Simulation summary

MoO3SW [No. 38] by r2SCAN meta-GGA (remark: doubtful: the cell and its end members may not have kept one structure) => energy of mixing from WMoO4 and WMoS4 in the Cmmm structure 159.2 meV/atom